We ran r2SCAN+rVV10 with HSE06 band edges on the 2D heterostructure MoTeS/Mo0.75W0.25Te2 and found that its CBO (MoTeS relative to Mo0.75W0.25Te2) is -0.921 eV. We ran r2SCAN+rVV10 with HSE06 band edges on TeO2 on GaGeTe and found that its CBO (TeO2 relative to GaGeTe) is 0.753 eV. We ran r2SCAN+rVV10 with HSE06 band edges on PbFI on InSe and found that its CBO (PbFI relative to InSe) is -0.0802 eV. We ran r2SCAN+rVV10 with HSE06 band edges on the 2D heterostructure PtSSe/Mo0.25W0.75S2 and found that its CBO (PtSSe relative to Mo0.25W0.75S2) is -0.0170 eV. We ran r2SCAN+rVV10 with HSE06 band edges on the 2D heterostructure ZrS2/MoTeS and found that its CBO (ZrS2 relative to MoTeS) is -0.244 eV. We ran r2SCAN+rVV10 with HSE06 band edges on the 2D heterostructure PdS2/WSSe and found that its CBO (PdS2 relative to WSSe) is -0.647 eV. When the 2D heterostructure GaSe/MoSi2N4 is calculated with r2SCAN+rVV10 with HSE06 band edges, the CBO (GaSe relative to MoSi2N4) is 0.253 eV. When the 2D heterostructure MoSi2N4/BiI3 is calculated with r2SCAN+rVV10 with HSE06 band edges, the CBO (MoSi2N4 relative to BiI3) is 1.07 eV. We ran r2SCAN+rVV10 with HSE06 band edges on the 2D heterostructure PtS2/PdS2 and found that its CBO (PtS2 relative to PdS2) is -0.190 eV. We ran r2SCAN+rVV10 with HSE06 band edges on the 2D heterostructure MoTeSe/MoTeS and found that its CBO (MoTeSe relative to MoTeS) is 0.508 eV. We ran r2SCAN+rVV10 with HSE06 band edges on phosphorene on PtS2 and found that its CBO (phosphorene relative to PtS2) is 0.336 eV. When the 2D heterostructure CaI2/ZrSe3 is calculated with r2SCAN+rVV10 with HSE06 band edges, the CBO (CaI2 relative to ZrSe3) is 2.12 eV.